First-principles data

## MgPb2Zn2S5 [R3m]
optB86b-vdW results
hole mass (harmonic mean over directions): 0.366 m_e

## orthorhombic Mg2MoO5 [Cmcm, orthorhombic]
r2SCAN+D3(BJ)-ATM results
hole mass (harmonic mean over directions): 1.749 m_e

## triclinic Ge4RuP4 [P1, triclinic]
vdW-DF2 results
hole mass (harmonic mean over directions): 1.099 m_e

## tetragonal BaTiN2 [P4/nmm, tetragonal]
PBEsol results
remark: doubtful: two programs disagree under PBEsol
hole mass (harmonic mean over directions): 0.870 m_e